DFT results

Formula	Space group	System	Functional	Result
TiNb₂Si₂C₅	P3m1, trigonal	-	PBEsol	lowest zone-centre optic mode frequency (negative when imaginary) 44.71 cm^-1
MgCdZn2O4	I-4m2	+3% biaxial strain in the (001) plane	MACE-MPA-0 (machine-learned potential)	strain energy per atom 9.854 meV/atom; mean in-plane stress σ_∥ (positive = tensile) 4.523 GPa